Calculated properties

Formula & Space group & Functional & Remark & ΔH_mix relative to ZnGa2O4 (Fd-3m) and ZnAl2O4 (Fd-3m) [meV/atom] \\
\hline
orthorhombic GaAlZnO4 & No. 74 & hybrid DFT (HSE06) & doubtful: it includes the strain energy of another functional's geometry & 7.546 \\